Simulation summary

ωB97M-V//ωB97X-D3(BJ) gives gaseous ScCl3(PMe3) (name: trichloro(trimethylphosphine)scandium) a change in the cation's energy on relaxing from the neutral's geometry of -1.19 eV and a change in the anion's energy on relaxing from the neutral's geometry of -0.67 eV.